Computed values

Compound, Symmetry, System, Functional, Remark, Ω_rel for q = +1 with EF at the valence-band maximum [Å^3], Ω_rel for q = +1 with EF at the conduction-band minimum [Å^3], "dΔE_f/dε for (001) in-plane biaxial strain (positive in tension), q = +1, εF = 0 at the VBM [meV/%]", "dE_f/dε for uniaxial stress ∥ [100] (ε > 0 in tension, q = +1, EF = E_VBM, min. over orientations) [meV/%]", "Upper limit over orientations of the formation energy vs. tensile strain slope, uniaxial stress along [100], charge +1, Fermi energy at the valence band edge [meV/%]"
quartz (silica), "P3221, trigonal", "hafnium-sodium pair (Hf_Si–Na_i), ground-state structure at each charge state q", HSE06, not checked against measurements, 38.3, 55.1, -152, -108, -4